clean α-Al2O3(0001), F atom (bonded to Si, and to Al of the surface) of intact adsorbed SiF2, areal coverage of 0.73 per square nanometer by r²SCAN+rVV10 (remark: partly dissociated, with a bond stretched by over 18%; at best metastable, as a reacted form is lower) → fluorine–silicon bond length 1.89 Å, F–Al bond length to the surface 1.81 Å, height along the surface normal, measured from the adsorbate-free slab's topmost heavy atom 2.1 Å
pristine C54 TiSi2(001), F atom (bonded to Si) of intact adsorbed SiF2, areal coverage of 0.64 per square nanometer by r²SCAN+rVV10 (remark: the thin slab distorts; the surface is metastable, as it has a lower form; a bond of the surface opens) → fluorine–silicon bond length 1.60 Å, height along the surface normal, measured from the adsorbate-free slab's topmost heavy atom 3.3 Å
Si(100)-(2×1), with one F on each dimer atom, surface F atom (bonded to Si of the adsorbate; level with the adsorbate-free surface's top heavy atom) beside reacted SiH3(NiPr2) (split into C6H16FNSi (with F from the slab, with no bond to the surface) and H (on Si)), coverage 0.85 per nm² by r²SCAN+rVV10 (remark: other products may be lower) → length of the F-Si bond to the adsorbed species 1.63 Å
bare, unpassivated (101) surface of the anatase polymorph of TiO2, F atom (bonded to Si, and to Ti of the surface; one of 2 alike) of intact adsorbed SiF4, areal coverage of 0.86 per square nanometer by r²SCAN+rVV10 (remark: at best metastable, as a reacted form is lower) → fluorine–silicon bond length 1.72 Å, F–Ti bond length to the surface 2.10 Å, height along the surface normal, measured from the adsorbate-free slab's topmost heavy atom 1.2 Å